DFT results

Within PBEsol + Landauer transport, hcp Ru asymmetric 77° GB (9 5̄ 4̄ 3̄)/(3̄ 8 5̄ 7̄) with interstitial O (site ranked 73 of 116 from the most stable by a learned potential, 1.09 solute atoms per nm²) (remark: the same calculation in r2SCAN missed its lab check on pure metals' clean boundaries) is found to have a solute-induced increase in specific grain boundary resistance of 0.064 fΩ m², a specific resistance of 0.770 fΩ m², a mean probability of electron backscattering into the (9 5̄ 4̄ 3̄) grain for incidence from that grain of 53.2 %, a mean probability of electron backscattering into the (3̄ 8 5̄ 7̄) grain for incidence from that grain of 56.7 % and a Landauer conductance divided by cross-sectional area of 0.7136 ×10¹⁵ S/m².

S at the Σ5 (310)[001] symmetric tilt grain boundary in bcc Mo (interstitial, 1.27 solute atoms per nm²) was studied in PBEsol + Landauer transport (remark: the same calculation in r2SCAN missed its lab check on pure metals' clean boundaries; may not be converged), where its solute-induced increase in specific grain boundary resistance equals 0.111 fΩ m², its specific resistance equals 0.749 fΩ m², its average reflection probability R equals 48.7 % and its Landauer conductance divided by cross-sectional area equals 0.6496 ×10¹⁵ S/m².

Within PBEsol + Landauer transport, Ti at the Σ7 (321) symmetric tilt boundary with a [1̄11] tilt axis in fcc copper (substituting for Cu, 4.18 solute atoms per nm²) (remark: the same calculation in r2SCAN missed its lab check on pure metals' clean boundaries; the solute changed the boundary's structure; may not be converged) is found to have a solute-induced increase in specific grain boundary resistance of 0.394 fΩ m², a specific resistance of 0.549 fΩ m², an average reflection probability R of 38.6 % and a Landauer conductance divided by cross-sectional area of 0.7034 ×10¹⁵ S/m².

Cl substituting for Al at the (211) twin boundary in θ-CuAl2 (2.71 solute atoms per nm²) was studied in PBEsol + Landauer transport (remark: the same calculation in r2SCAN missed its lab check on pure metals' clean boundaries; may include another fault beside the boundary; the solute changed the boundary's structure; may not be converged), where its solute-induced increase in specific grain boundary resistance equals 0.149 fΩ m², its specific resistance equals 1.02 fΩ m², its average reflection probability R equals 50.1 % and its Landauer conductance divided by cross-sectional area equals 0.4930 ×10¹⁵ S/m².

Within r²SCAN + Landauer transport, the P impurity in a Σ3 [11̄0](112) symmetric tilt boundary of FCC Ir (interstitial, 2.76 solute atoms per nm²) (remark: this method missed its lab check on pure metals' clean boundaries; may not be converged) is found to have a solute-induced increase in specific grain boundary resistance of -0.111 fΩ m², a specific resistance of 0.463 fΩ m², an average reflection probability R of 48.1 % and a Landauer conductance divided by cross-sectional area of 1.038 ×10¹⁵ S/m².

Ti substituting for Al at the Σ3 (112)[1-10] symmetric tilt grain boundary in CsCl-type NiAl (2.49 solute atoms per nm²) was studied in PBEsol + Landauer transport (remark: the same calculation in r2SCAN missed its lab check on pure metals' clean boundaries; may not be converged), where its solute-induced increase in specific grain boundary resistance equals 0.275 fΩ m², its specific resistance equals 0.556 fΩ m², its average reflection probability R equals 36.9 % and its Landauer conductance divided by cross-sectional area equals 0.6632 ×10¹⁵ S/m².

Within PBEsol + Landauer transport, F at the [11̄0]-tilt Σ11 (113) symmetric grain boundary in fcc Rh (substituting for Rh, 8.35 solute atoms per nm²) (remark: the same calculation in r2SCAN missed its lab check on pure metals' clean boundaries; the solute changed the boundary's structure) is found to have a solute-induced increase in specific grain boundary resistance of 0.373 fΩ m², a specific resistance of 0.574 fΩ m², an average reflection probability R of 57.4 % and a Landauer conductance divided by cross-sectional area of 0.9998 ×10¹⁵ S/m².

RuAl (CsCl structure) Σ3 (112)[11̄0] STGB containing interstitial N (4.59 solute atoms per nm²) was studied in LAK + Landauer transport (remark: the same calculation in r2SCAN missed its lab check on pure metals' clean boundaries), where its solute-induced increase in specific grain boundary resistance equals 1.59 fΩ m², its specific resistance equals 2.29 fΩ m², its average reflection probability R equals 75.7 % and its Landauer conductance divided by cross-sectional area equals 0.3311 ×10¹⁵ S/m².

Within r²SCAN + Landauer transport, interstitial-C-containing asymmetric Σ27 GB in bcc W, planes (1 4̄ 1)/(1̄1 4̄ 5), misorientation angle 35.4° (site ranked 2 of 77 from the most stable by a learned potential, 0.78 solute atoms per nm²) (remark: this method missed its lab check on pure metals' clean boundaries) is found to have a solute-induced increase in specific grain boundary resistance of 0.139 fΩ m², a specific resistance of 1.59 fΩ m², a mean probability of electron backscattering into the (1 4̄ 1) grain for incidence from that grain of 58.2 %, a mean probability of electron backscattering into the (1̄1 4̄ 5) grain for incidence from that grain of 57.2 % and a Landauer conductance divided by cross-sectional area of 0.3625 ×10¹⁵ S/m².

Within PBEsol + Landauer transport, Al occupying Si sites at a symmetric tilt boundary in C11b MoSi₂ (boundary plane (112), tilt axis [11̄0]) (4.89 solute atoms per nm²) (remark: the same calculation in r2SCAN missed its lab check on pure metals' clean boundaries; may not be converged; sensitive to the cell, as the crystal has few channels) is found to have a solute-induced increase in specific grain boundary resistance of 33.6 fΩ m², a specific resistance of 47.3 fΩ m², an average reflection probability R of 87.2 % and a Landauer conductance divided by cross-sectional area of 0.01845 ×10¹⁵ S/m².

the H interstitial at the (110) twin boundary of MnP-type NiSi (2.94 solute atoms per nm²) was studied in PBEsol + Landauer transport (remark: the same calculation in r2SCAN missed its lab check on pure metals' clean boundaries), where its solute-induced increase in specific grain boundary resistance equals 0.030 fΩ m², its specific resistance equals 1.18 fΩ m², its average reflection probability R equals 42.1 % and its Landauer conductance divided by cross-sectional area equals 0.3571 ×10¹⁵ S/m².

Ir_Al at the asymmetric Σ75 (3 4̄ 0)/(2 1̄1 10) GB (θ = 52.2°) in CsCl-structured IrAl (lowest arrangement found, 5.95 antisite atoms per nm²) was studied in PBEsol + spin-orbit coupling + Landauer transport (remark: the same calculation in r2SCAN missed its lab check on pure metals' clean boundaries; includes any change in the boundary's own structure; may not be converged), where its solute-induced increase in specific grain boundary resistance equals -1.07 fΩ m².

Within PBEsol + Landauer transport, Al substitutionals on Si sites at the (011) TB in C54 TiSi₂ (0.88 solute atoms per nm², with a the shortest axis and c the longest) (remark: the same calculation in r2SCAN missed its lab check on pure metals' clean boundaries; the solute hardly binds there; the solute's site lies off the boundary plane; may not be converged) is found to have a solute-induced increase in specific grain boundary resistance of 0.012 fΩ m², a specific resistance of 0.795 fΩ m², an average reflection probability R of 32.7 % and a Landauer conductance divided by cross-sectional area of 0.4113 ×10¹⁵ S/m².